DFT results

Formula; Symmetry; Functional; Lowest E_f (antisite pair) [eV]
Y3NiSn3; C2/m; DFT-r2SCAN; 1.65
MnFe3Al; P21/c; DFT-r2SCAN; 0.02